Calculated properties

Crystal; Space group; System; Functional; Result
tetragonal In3Ga2As5; No. 119; (100) in-plane biaxial strain of -1.5%; DFT (PBE); "energy relative to the unstrained cell 4.338 meV/atom; mean in-plane stress, positive in tension -1.688 GPa"
ZrTi6N7; C2/m; -0.75% biaxial strain in the (001) plane; GFN1-xTB (tight binding); "energy relative to the unstrained cell 0.960 meV/atom; mean in-plane stress, positive in tension -3.175 GPa"
Hf2Zr3N5; R-3m; +3% biaxial strain in the (0001) plane; PET-MAD-S 1.6 (machine-learned potential); "energy relative to the unstrained cell 24.05 meV/atom; mean in-plane stress, positive in tension 10.71 GPa"
orthorhombic zirconium titanate; No. 65; +1.5% strain applied along the [010] axis; PET-OMAD-S (machine-learned potential); "energy relative to the unstrained cell 3.005 meV/atom; uniaxial stress, positive in tension 5.500 GPa"
CoNi3Si8; Pm-3m; +2.25% shear strain between [001] and [110]; SevenNet-0 (machine-learned potential); "energy relative to the unstrained cell 0.610 meV/atom; shear stress 0.686 GPa"
tetragonal Co2GaAl; No. 123; (110) in-plane biaxial strain of -1%; PET-MAD-S 1.6 (machine-learned potential); "energy relative to the unstrained cell 2.885 meV/atom; mean in-plane stress, positive in tension -4.138 GPa"
tetragonal RhCuAl4; No. 97; -2% strain applied along the [110] axis; MACE-MPA-0 (machine-learned potential); "energy relative to the unstrained cell 3.287 meV/atom; uniaxial stress, positive in tension -3.411 GPa"
hexagonal WMo3Te8; No. 187; +2.4% biaxial strain parallel to (0001), zero out-of-plane strain; rev-vdW-DF2; "energy relative to the unstrained cell 13.32 meV/atom; mean in-plane stress, positive in tension 3.426 GPa"
δ-molybdenum mononitride; No. 186; (0001) in-plane biaxial strain of -3.6%; SevenNet-l3i5 (machine-learned potential); "energy relative to the unstrained cell 42.95 meV/atom; mean in-plane stress, positive in tension -21.26 GPa"
wurtzite cadmium monoxide; No. 186; +2% biaxial strain parallel to (0001), zero out-of-plane strain; DFT (PBEsol); "energy relative to the unstrained cell 9.063 meV/atom; mean in-plane stress, positive in tension 4.454 GPa"
hexagonal NaSrP; No. 189; (0001) in-plane biaxial strain of +1%; RPBE; "energy relative to the unstrained cell 1.037 meV/atom; mean in-plane stress, positive in tension 0.738 GPa"
trigonal lithium metaniobate; -; (0001) in-plane biaxial strain of +3%; PET-MAD-S 1.6 (machine-learned potential); "energy relative to the unstrained cell 11.91 meV/atom; mean in-plane stress, positive in tension 5.574 GPa"
tetragonal Cs2HgF4; No. 139; (001) in-plane biaxial strain of -1.5%; PBE+D3(BJ); "energy relative to the unstrained cell 2.216 meV/atom; mean in-plane stress, positive in tension -1.102 GPa"
rhombohedral InAlO3; No. 161; (10-10) in-plane biaxial strain of +1%; DFT (PBE); "energy relative to the unstrained cell 1.739 meV/atom; mean in-plane stress, positive in tension 2.925 GPa"
orthorhombic TaNbO5; No. 25; (100) in-plane biaxial strain of -2%; DFT (PBE); "energy relative to the unstrained cell 11.85 meV/atom; mean in-plane stress, positive in tension -6.797 GPa"
Ti2Rh3Co3; P-4m2; +1.5% biaxial strain in the (001) plane, other dimensions held; CHGNet 0.3.0 (machine-learned potential); "energy relative to the unstrained cell 7.030 meV/atom; mean in-plane stress, positive in tension 5.540 GPa"
trigonal Fe2Ni; No. 164; +1.5% biaxial strain parallel to (10-10), zero out-of-plane strain; MEAM (force field); "energy relative to the unstrained cell 6.374 meV/atom; mean in-plane stress, positive in tension 5.639 GPa"
orthorhombic In2AlP2Sb; No. 44; (100) in-plane biaxial strain of -0.75%; DFT (PBE); "energy relative to the unstrained cell 1.166 meV/atom; mean in-plane stress, positive in tension -0.882 GPa"
triclinic ScGaGeSiO7; No. 1; (001) in-plane biaxial strain of -1%; MACE-MPA-0 (machine-learned potential); "energy relative to the unstrained cell 1.666 meV/atom; mean in-plane stress, positive in tension -2.303 GPa"
monoclinic SnGe; No. 12; (001) in-plane biaxial strain of +2.25%; PET-OMAD-S (machine-learned potential); "energy relative to the unstrained cell 6.896 meV/atom; mean in-plane stress, positive in tension 2.096 GPa"
rhombohedral Zr2Rh4AlSb; No. 166; (0001) in-plane biaxial strain of +1%; MACE-MPA-0 (machine-learned potential); "energy relative to the unstrained cell 2.829 meV/atom; mean in-plane stress, positive in tension 2.683 GPa"
tetragonal CdHfAs2O8; No. 119; (001) in-plane biaxial strain of -0.8%; CHGNet 0.3.0 (machine-learned potential); "energy relative to the unstrained cell 0.737 meV/atom; mean in-plane stress, positive in tension -1.283 GPa"
Zn2SeTe; P3m1; -0.75% biaxial strain in the (11-20) plane; DFT-LDA; "energy relative to the unstrained cell 0.976 meV/atom; mean in-plane stress, positive in tension -0.849 GPa"
cubic scandium(III) nitride; -; +1.5% strain applied along the [001] axis; PET-MAD-S 1.6 (machine-learned potential); "energy relative to the unstrained cell 2.721 meV/atom; uniaxial stress, positive in tension 5.188 GPa"
orthorhombic RuSbAs; No. 31; (010) in-plane biaxial strain of +1%; DFT (PBE); "energy relative to the unstrained cell 3.323 meV/atom; mean in-plane stress, positive in tension 2.788 GPa"
Cu2CdTiS4; I-42m; -0.75% biaxial strain in the (110) plane; PET-MAD-S 1.6 (machine-learned potential); "energy relative to the unstrained cell 0.662 meV/atom; mean in-plane stress, positive in tension -0.757 GPa"
monoclinic FeCo2NiB2; No. 8; [010], [100] shear strain component = +2.4%; PET-OMat-S (machine-learned potential); "energy relative to the unstrained cell 1.708 meV/atom; shear stress 2.600 GPa"
monoclinic GeSi7; No. 8; (001) in-plane biaxial strain of +1.2%; DFT (PBEsol); "energy relative to the unstrained cell 3.283 meV/atom; mean in-plane stress, positive in tension 2.132 GPa"
wurtzite gallium(III) antimonide; -; (0001) in-plane biaxial strain of -0.5%; vdW-DF-C09; "energy relative to the unstrained cell 0.586 meV/atom; mean in-plane stress, positive in tension -0.643 GPa"
tetragonal MnFeNi6; No. 123; +1.2% strain applied along the [001] axis; MACE-MPA-0 (machine-learned potential); "energy relative to the unstrained cell 0.924 meV/atom; uniaxial stress, positive in tension 2.227 GPa"
monoclinic Pb6S3SeTe2; No. 12; +0.8% strain applied along the [100] axis; DFT (PBE); "energy relative to the unstrained cell 0.278 meV/atom; uniaxial stress, positive in tension 0.371 GPa"
cubic Y3TlZnP4; No. 215; +1.6% biaxial strain parallel to (001), zero out-of-plane strain; DFT (PBE); "energy relative to the unstrained cell 4.249 meV/atom; mean in-plane stress, positive in tension 1.361 GPa"